Computed values

Ni6Mg2B in Fm-3m was studied in DFT (r2SCAN), where its n(Ni 3d) per atom summed over filled states equals 8.9, its band center ε_3d − EF of occupied Ni states equals -1.73 eV, its n(B 2p) per atom summed over filled states equals 2.9 and its band center ε_2p − EF of occupied B states equals -4.48 eV.
Sn4AuCa5 in P4/mmm was studied in DFT (r2SCAN), where its n(Au 5d) per atom summed over filled states equals 9.8, its band center ε_5d − EF of occupied Au states equals -4.76 eV, its n(Sn 5s) per atom summed over filled states equals 1.7, its band center ε_5s − EF of occupied Sn states equals -7.14 eV, its n(Sn 5p) per atom summed over filled states equals 3.5 and its band center ε_5p − EF of occupied Sn states equals -2.00 eV.
Within DFT (r2SCAN), Yb2NCl3 in P-1 is found to have a n(Cl 3p) per atom summed over filled states of 5.4 and a mean energy of the filled chlorine 3p states measured from the valence band edge of -5.16 eV.
Within DFT (r2SCAN), GaPd7 in Fm-3m is found to have a n(Pd 4d) per atom summed over filled states of 9.3, a band center ε_4d − EF of occupied Pd states of -2.61 eV, a n(Ga 4s) per atom summed over filled states of 1.2, a band center ε_4s − EF of occupied Ga states of -6.68 eV, a n(Ga 4p) per atom summed over filled states of 2.0 and a band center ε_4p − EF of occupied Ga states of -3.71 eV.
Within DFT (r2SCAN), InAuCuPd in F-43m is found to have a n(Pd 4d) per atom summed over filled states of 9.4, a band center ε_4d − EF of occupied Pd states of -3.06 eV, a n(Cu 3d) per atom summed over filled states of 9.8, a band center ε_3d − EF of occupied Cu states of -2.90 eV, a n(Au 5d) per atom summed over filled states of 9.7 and a band center ε_5d − EF of occupied Au states of -4.74 eV.
NiFeP in P-62m was studied in DFT (r2SCAN), where its n(Fe 3d) per atom summed over filled states equals 6.7, its band center ε_3d − EF of occupied Fe states equals -3.09 eV, its n(Ni 3d) per atom summed over filled states equals 8.8, its band center ε_3d − EF of occupied Ni states equals -2.95 eV, its n(P 3p) per atom summed over filled states equals 3.9 and its band center ε_3p − EF of occupied P states equals -5.88 eV.
Within DFT (r2SCAN), Mg3Pd13 in Amm2 is found to have a n(Pd 4d) per atom summed over filled states of 9.4 and a band center ε_4d − EF of occupied Pd states of -2.48 eV.
GaYTeO6 in P-31c was studied in DFT (r2SCAN), where its n(Te 5s) per atom summed over filled states equals 0.7, its mean energy of the filled tellurium 5s states measured from the valence band edge equals -8.82 eV, its n(Te 5p) per atom summed over filled states equals 1.2, its mean energy of the filled tellurium 5p states measured from the valence band edge equals -4.87 eV, its n(O 2p) per atom summed over filled states equals 5.0 and its mean energy of the filled oxygen 2p states measured from the valence band edge equals -2.02 eV.